[optB88-vdW] titanium tungsten phosphide TiWP2 (space group P-3m1): electronic density of states near the Fermi level (within about 0.2 eV) = 0.474 states/eV per atom, mean Fermi speed = 3.128 10⁵ m/s
[SCAN] ScTiW (space group Imma): electronic density of states near the Fermi level (within about 0.2 eV) = 1.942 states/eV per atom
[DFT-LDA] cadmium scandium selenide CdScSe2 (space group R-3m): electronic density of states near the Fermi level (within about 0.2 eV) = 0.598 states/eV per atom, mean Fermi speed = 3.456 10⁵ m/s
[HSE06 hybrid DFT] Mo4AlSnC2 (space group P-6m2), on the lattice of Nb4AlSnC2: electronic density of states near the Fermi level (within about 0.2 eV) = 0.568 states/eV per atom
[DFT-LDA] V5Zn (space group Cmmm): electronic density of states near the Fermi level (within about 0.2 eV) = 1.126 states/eV per atom
[TM] CoNi2Si6 (space group P-3m1): electronic density of states near the Fermi level (within about 0.2 eV) = 0.156 states/eV per atom
[DFT-LDA] ordered In0.5Al0.5Sb (space group C222): electronic density of states near the Fermi level (within about 0.2 eV) = 0.382 states/eV per atom, mean Fermi speed = 9.917 10⁵ m/s
[r2SCAN+D3(BJ)] HfTi2S5Se (space group P3m1): electronic density of states near the Fermi level (within about 0.2 eV) = 0.100 states/eV per atom